Computed values

VGe2 (vanadium digermanide) (space group P6222) by MGGAC (remark: doubtful: the average over energy may be far from the value at the Fermi level itself, and can even change the other way) => DOS within ~0.2 eV of E_F 0.552 states/eV per atom
Sc-Co-Cu compound Sc4CoCu3 (space group P4/mmm) by vdW-DF2 => DOS within ~0.2 eV of E_F 0.817 states/eV per atom, near-E_F spin polarization 3.04 %, maximum atom-resolved spin moment 0.745 μB
Ru-Ir compound RuIr3 (space group Pm-3m) by WC => DOS within ~0.2 eV of E_F 0.949 states/eV per atom
hafnium iridium silicide Hf2IrSi2 (space group P4/mbm), strained +3% in shear between [100] and [001] by DFT (r2SCAN) => DOS within ~0.2 eV of E_F 0.377 states/eV per atom, strain energy E_s 6.050 meV/atom, tangential stress 3.966 GPa
AuSbSn (space group R-3m) by MVS => DOS within ~0.2 eV of E_F 0.358 states/eV per atom
lutetium tin oxide LuSnO (space group P4/nmm) by SCAN+rVV10 => DOS within ~0.2 eV of E_F 0.185 states/eV per atom
titanium ruthenium germanide TiRu4Ge3 (space group I4/mmm) by BEEF-vdW => DOS within ~0.2 eV of E_F 0.153 states/eV per atom
WMoRuNi (space group Pmm2), -0.8% uniaxial strain along [010] by rSCAN => DOS within ~0.2 eV of E_F 0.925 states/eV per atom, mean Fermi velocity ⟨v_F⟩ 3.512 10⁵ m/s
Nb-Ni compound Nb3Ni2 (space group P63/mmc) by vdW-DF2 => DOS within ~0.2 eV of E_F 1.279 states/eV per atom
Ti-Mo-Mn compound TiMo2Mn (space group F-43m) by vdW-DF3-opt1 => DOS within ~0.2 eV of E_F 0.723 states/eV per atom, mean Fermi velocity ⟨v_F⟩ 4.099 10⁵ m/s
yttrium manganese platinum silicide Y2MnPt3Si4 (space group P-4m2) by DFT-PBEsol => DOS within ~0.2 eV of E_F 0.494 states/eV per atom, G_H 67.36 GPa, Young's modulus E in the Hill approximation 178.4 GPa, C11 257.8 GPa, C12 108.6 GPa, C13 136.4 GPa
Nb3Ir (space group Pm-3n), -1.2% biaxial strain in the (111) plane by DFT-PBEsol => DOS within ~0.2 eV of E_F 0.679 states/eV per atom, strain energy E_s 5.392 meV/atom, avg. in-plane stress (+ = tension) -4.323 GPa
yttrium osmium platinum silicide Y2OsPt3Si4 (space group P-4m2), biaxially strained by +2.4% in the (001) plane by WC => DOS within ~0.2 eV of E_F 0.319 states/eV per atom
cesium praseodymium sulfide CsPrS2 (space group R-3m), at 1 GPa by PBEsol+SOC => DOS within ~0.2 eV of E_F 1.831 states/eV per atom, maximum atom-resolved spin moment 1.853 μB, max. abs. orbital moment on a single atom 2.000 μB
Ca-Pt-Au compound CaPt2Au4 (space group I4/mmm), under uniaxial strain of +1.2% in the [110] direction by DFT (LDA) => DOS within ~0.2 eV of E_F 0.411 states/eV per atom
Sr-Au-Ga compound SrAu2Ga2 (space group P4/nmm) by revTPSS => DOS within ~0.2 eV of E_F 0.431 states/eV per atom